Computed values

Crystal  Symmetry  Case  Theory  Remark  Result  experiment
R-3m GeSb2Te4(0001) on Pnma SrV2O6(100)  -  -  r2SCAN+rVV10 with HSE06 band edges  this method missed its lab check  conduction band offset (GeSb2Te4 relative to SrV2O6) -0.26 eV  -
CaIr2Zn5  Immm  193Ir Mössbauer effect  r2SCAN meta-GGA  -  QS(Ir) 0.93 mm/s; electric field gradient Vzz at Ir 5.87 ×10²¹ V/m²; ηQ(Ir) 0.39  -
Ti2NbFe3  P4/mmm  -  r2SCAN+SOC  -  titanium orbital moment m_orb for S ∥ c -0.021 Bohr magnetons; niobium orbital moment m_orb for S ∥ c -0.019 Bohr magnetons; mL(Ti) with spins along the a direction -0.022 Bohr magnetons  -
2D heterostructure Bi2Te2Se/gallium(II) sulfide  -  -  r2SCAN+rVV10  -  interface dipole 0.032 eV  -
hexagonal antiperovskite Ba3SbN  P63/mmc  missing nitrogen atom (VN), Δμ at the growth limit of lowest defect ΔHf  r2SCAN+rVV10 with HSE06 band edges  further charges may be stable  ΔEf(q = +3) with the Fermi energy at the VBM -2.34 eV; ΔEf(q = +2) with the Fermi energy at the VBM -2.04 eV; ΔEf(q = +1) with the Fermi energy at the VBM -0.82 eV; ΔEf(q = 0) with the Fermi energy at the VBM 0.61 eV  -
MgCr5Se8  F-43m  -  HSE06 hybrid DFT  -  calculated band gap Eg 0.48 eV  -
SrTiO3  R-3c  europium dopant on a strontium site (EuSr), Δμ at the growth limit of lowest defect ΔHf  r2SCAN with HSE06 band edges  By its imaginary polar vibration the perfect crystal would distort at 0 K, and these numbers are for the undistorted form  formation energy with the Fermi level at midgap -0.45 eV  -
CsHgFe2Cl8  C2  -  HSE06 hybrid DFT  -  size of the largest magnetic moment inside any iron atomic sphere 4.05 Bohr magnetons; size of the largest magnetic moment inside any chlorine atomic sphere 0.18 Bohr magnetons  -
Co3Ir  Cmmm  -  r2SCAN meta-GGA  -  electric field gradient Vzz at Ir -9.90 ×10²¹ V/m²; ηQ(Ir) 0.39; magnitude of the Ir quadrupole coupling constant 195 MHz; highest NQR transition frequency for Ir 100 MHz  -
Ti2Co2Ag  P4/mbm  -  r2SCAN+SOC  -  cobalt orbital moment m_orb for S ∥ c 0.031 Bohr magnetons; mL(Co) with spins along the a direction 0.026 Bohr magnetons  -
ZnGaON  Pca21  O on N's site, in equilibrium with the phases into which the crystal would decompose  r2SCAN with HSE06 band edges  -  formation energy with the Fermi level at midgap -0.69 eV  -
Ni  R-3m  -  r2SCAN+SOC  -  MAE per unit volume -0.22 MJ/m³; magnetic anisotropy energy (MAE) -0.015 meV per magnetic atom  Ni (Fm-3m): magnetic anisotropy constant -0.0045 MJ/m³ (298 K)
omeiite (OsAs2)  Pnnm  -  r2SCAN meta-GGA  -  electric field gradient Vzz at Os 37.0 ×10²¹ V/m²; ηQ(Os) 0.56; magnitude of the Os quadrupole coupling constant 769 MHz; highest NQR transition frequency for Os 404 MHz  -
CaGe2O5  Pbam  missing calcium atom (VCa)  r2SCAN with HSE06 band edges  -  number of unpaired spins in charge state +4 2  -
CrCoRh4Ga2  P4/mmm  -  r2SCAN+SOC  -  chromium orbital moment m_orb for S ∥ c 0.003 Bohr magnetons; mL(Cr) with spins along the a direction 0.006 Bohr magnetons  -
ScMgPt2  P4/mmm  -  r2SCAN meta-GGA  -  electric field gradient Vzz at Pt -14.0 ×10²¹ V/m²; ηQ(Pt) 0.00  -
HfAs8O18  C2/c  sulfur dopant on an oxygen site (SO), 8f site at (0.2, 0.44, 0.56), most favorable growth conditions for the defect  r2SCAN with HSE06 band edges  further charges may be stable  ΔEf(q = +3) with the Fermi energy at the VBM 0.48 eV  -
TaRuIrPt  Pmmm  -  r2SCAN meta-GGA  -  electric field gradient Vzz at Pt 2.52 ×10²¹ V/m²; ηQ(Pt) 0.41  -
ZnAl2SeS3  P1  -  r2SCAN meta-GGA  -  u_rms(Zn) along a at 298 K 0.105 Å; RMS atomic displacement (Zn, b axis, 298 K) 0.104 Å; Zn c-axis RMS displacement at 298 K 0.107 Å; u_rms(Al) along a at 298 K 0.094 Å; RMS atomic displacement (Al, b axis, 298 K) 0.095 Å; Al c-axis RMS displacement at 298 K 0.090 Å  -
SrCaMnTiO6  P4mm  -  r2SCAN+SOC  -  MAE per unit volume 0.029 MJ/m³; magnetic anisotropy energy (MAE) 0.020 meV per magnetic atom  -
YAsS3  Ama2  -  r2SCAN+rVV10  -  u_rms(S) along a at 298 K 0.122 Å; RMS atomic displacement (S, b axis, 298 K) 0.149 Å; S c-axis RMS displacement at 298 K 0.150 Å  -
Sr3Ta2O8  C2/c  hole-type charge carriers  r2SCAN+SOC  The holes are so heavy that they may hop rather than move in bands, which the calculation assumes  peak relaxation-time-normalized power factor at 600 K 6.7 ×10¹⁰ W/(m K² s); peak relaxation-time-normalized power factor at 900 K 6.7 ×10¹⁰ W/(m K² s)  -
Sr2CoNbO6  Fm-3m  at 600 K  r2SCAN+U  -  four-phonon percentage of the total scattering rate of heat-carrying phonons 28; tunnelling contribution as a percentage of thermal conductivity 19  -
NiPt5Al2  Pbam  -  r2SCAN+SOC  -  nickel orbital moment m_orb for S ∥ c 0.001 Bohr magnetons; mL(Ni) with spins along the a direction 0.002 Bohr magnetons  -
LiGdCl4  I41/a  -  r2SCAN+SOC  -  gadolinium orbital moment m_orb for S ∥ c 0.016 Bohr magnetons; mL(Gd) with spins along the a direction 0.016 Bohr magnetons  -
tetragonal YC2  I4/mmm  at 300 K  r2SCAN meta-GGA  -  median speed of the phonons responsible for heat conduction along the easiest heat-flow direction 5.1 km s⁻¹; median phonon lifetime (heat-carrying modes, κ_max direction) 19 ps  -
Ti3VMn2  P4/mmm  -  r2SCAN meta-GGA  -  plasma energy 3.60 eV; rms band velocity at the Fermi level 2.67 ×10⁵ m/s; ρ·λ 11.1 ×10⁻¹⁶ Ω m²; smallest intraband plasma frequency 2.26 eV; largest intraband plasma frequency 4.11 eV; product of resistivity and electron mean free path along the most favourable axis 8.58 ×10⁻¹⁶ Ω m²  -
gold(I) iodide (001) on a silica(001) [P41212] substrate  -  -  r2SCAN+rVV10 with HSE06 band edges  this method missed its lab check  valence band offset (AuI relative to SiO2) 3.54 eV; conduction band offset (AuI relative to SiO2) -1.93 eV  -
Ca2CuAu  Amm2  197Au Mössbauer effect  r2SCAN meta-GGA  -  QS(Au) 1.79 mm/s; electric field gradient Vzz at Au 15.7 ×10²¹ V/m²; ηQ(Au) 0.71  -
Rb3AuCl6  P21/c  -  r2SCAN+rVV10  -  electric field gradient Vzz at Au -3.86 ×10²¹ V/m²; ηQ(Au) 0.25; magnitude of the Au quadrupole coupling constant 51.1 MHz; highest NQR transition frequency for Au 25.8 MHz  -
chalcopyrite CuBSe2  I-42d  -  GW (G₀W₀@r2SCAN)  -  calculated band gap Eg 2.55 eV  -
Mn3Co  I4/mmm  -  r2SCAN meta-GGA  -  lowest bulk plasmon energy 14.53 eV; width of the hyperbolic frequency range 0.00 eV  -